Formula  System  Functional  Remark  Result
reaction Mo(N(CH3)2)(NH3)* → Mo(N(CH3)2)* + NH3* on Mo/N-terminated β-Mo2N(001)  -  RPBE//rev-vdW-DF2  this method puts whole depositions too far uphill; the program warned about an electronic state  reaction energy at infinite separation of the adsorbed species 0.14 eV
the reaction CH3C(CH3)O* → CH3CCH3* + O* on Si-terminated C54-TiSi2(111)  -  optB88-vdW//rev-vdW-DF2  not checked against measurements  reaction energy at infinite separation of the adsorbed species -0.54 eV
amorphous SiO2 with 4.1 OH/nm²  reaction [C2H3O2]* + MoF6 → F* + [C2H3O2]MoF5 at a full inhibitor layer of acetic acid (bound by AcOH + OH* → C2H3O2* + H2O; 3.4 per nm²), less one molecule per cell,, 1.45 nm² surface unit cell  r2SCAN+rVV10  not checked against measurements; one patch of a glass that a learned potential made; the slab has a lower form  adsorbed-product state energy with respect to the isolated reactants -1.14 eV; ΔEr for non-interacting reactants going to non-interacting products -0.19 eV
Mo(C2H5)I3* + H* -> MoI3* + C2H6* on Mo (110)  -  r2SCAN+rVV10//rev-vdW-DF2  this method puts whole depositions too far uphill; a bond is so stretched that an adsorbate may be little more than its pieces  reaction energy at infinite separation of the adsorbed species 0.41 eV
dissociation step *CCC → *C2 + *C on the Si-terminated (110) facet of Mo5Si3  -  rev-vdW-DF2  not checked against measurements  reaction energy at infinite separation of the adsorbed species 1.31 eV
the reaction cyclo[CCCH2CH2CCH(O)CH2CH2]* + O* → cyclo[CCCH2CH2CH(O)CCHCH2]* + OH* on Ir(211)  -  RPBE//rev-vdW-DF2  not checked against measurements  reaction energy at infinite separation of the adsorbed species -0.28 eV
reaction Rh(EtCp)(chd)* → Rh(cyclo[CH2CHCHCHCHCH])(EtCp)* + H* on Rh(111)  chd: 1,3-cyclohexadiene  RPBE//rev-vdW-DF2  this method puts whole depositions too far uphill  reaction energy at infinite separation of the adsorbed species -0.92 eV
bare Co(0001) surface  reaction HfCl4 → HfCl3* + Cl*, 0.84 nm² surface unit cell  r2SCAN+rVV10  not checked against measurements  adsorbed-product state energy with respect to the isolated reactants -2.23 eV